{"compound": "TaLaBa₂O₆", "space_group": "R3̄", "method": "hybrid DFT (HSE06)", "theoretical widest gap near the Fermi level [eV]": 5.183, "theoretical gap between filled and empty levels [eV]": 5.183}
{"compound": "Ga₄Pd₃PtSr₂", "space_group": "P4̄m2", "method": "DFT (PBEsol)", "density of states within about 0.4 eV of the Fermi level [states/eV per atom]": 0.515}
{"compound": "TlMgKSiTe₄", "space_group": "I222", "system": "Ag_Mg, 1 in every 4 substituted", "method": "AM05", "remark": "doubtful: it includes the strain energy of another functional's geometry", "substitution energy [eV]": 2.1}
{"compound": "Al₃Ni₂Ta", "space_group": "P4/mmm", "system": "(110) face, 6.1-Å-thick slab", "method": "DFT (r2SCAN)", "mean distance to the nearest neighbour [Å]": 2.494, "distance between the film's outermost nuclei [Å]": 4.294, "shortest distance between two atoms [Å]": 2.383}
{"compound": "La2Pt3Sn", "space_group": "P63/mmc", "system": "In substituting for Sn, 1 in 6", "method": "DFT (PBEsol)", "density of states within about 0.4 eV of the Fermi level [states/eV per atom]": 0.734}
{"compound": "Al₃As₂Sb", "space_group": "Pmn2₁", "system": "(010) face, 12.4-Å-thick slab", "method": "DFT (r2SCAN)", "electron affinity [eV]": 4.2}
{"compound": "TiTaCo2", "space_group": "P4/mmm", "system": "(110) surface, 6.0 Å film", "method": "hybrid DFT (HSE06)", "work function [eV]": 4.3}
{"compound": "PtIr₅Sc₆", "space_group": "Cmmm", "method": "DFT (r2SCAN)", "density of states within about 0.4 eV of the Fermi level [states/eV per atom]": 0.329}
{"compound": "HgZnS2", "system": "(11-20) film, about 8 Å thick (on the ordered crystal's own axes), with Se for the outermost S", "method": "HSEsol", "electron affinity [eV]": 4.1}
{"compound": "Ag₃Pt₂", "space_group": "R3̄m", "method": "PET-MAD-S 1.6 (machine-learned potential)", "elastic constant C44 [GPa]": 23.29, "Poisson's ratio (Hill average)": 0.354, "longitudinal speed of sound in a polycrystal [km/s]": 3.742, "transverse speed of sound in a polycrystal [km/s]": 1.780, "elastic Debye temperature [K]": 234.9}
{"compound": "alpha-germanium telluride", "system": "Fe_Ge, Fe doping level: 12.5%", "method": "DFT (r2SCAN)", "remark": "doubtful: the run may have ended in a false, metastable or unconverged electronic or spin state", "net spin moment of the cell [μB]": 3.904}
{"compound": "cadmium cyanamide (CdCN₂)", "space_group": "R3̄m", "system": "Sc_Cd, 1 in every 13 substituted", "method": "PET-OMAD-S (machine-learned potential)", "substitution energy [eV]": -4.8}
{"compound": "CrInO₂", "space_group": "R3̄m", "system": "(112̄0) face, 6.0-Å-thick slab", "method": "DFT (r2SCAN)", "net magnetic moment [μB/atom]": 0.7}
{"compound": "Ti₃ZrN₄", "space_group": "I4/mmm", "system": "(100) face, 10.8-Å-thick slab", "method": "DFT (LDA)", "remark": "doubtful: it includes the strain energy of another functional's geometry", "surface energy [J/m2]": 1.7}
{"compound": "Al₂Mg₂S₃Te₂", "space_group": "P3̄m1", "system": "two-dimensional structure, 1-layer", "method": "rVV10", "electron affinity [eV]": 3.0}
{"compound": "ZnCu₅Mg₄", "space_group": "P4/mmm", "system": "(110) face, 4.4-Å-thick slab", "method": "DFT (r2SCAN)", "surface energy [J/m2]": 1.0}